Calculated properties

LiAgTaNbO6 (C2) / SevenNet-0 (machine-learned potential) (remark: doubtful: the cell and its end members may not have kept one structure) / mixing energy relative to Li2TaNbO6 and Ag2TaNbO6 in the C2 structure 24.70 meV/atom